Task: estimate the DFT (PBEsol) result for indium atoms randomly occupying iridium lattice sites in Ir in Fm-3m, cubic (defect-to-lattice-site ratio 2.9:100).
Answer: shortest distance from In to the nearest In 2.82 Å, shortest distance from In to the nearest Ir 2.71 Å and shortest distance from Ir to the nearest Ir 2.63 Å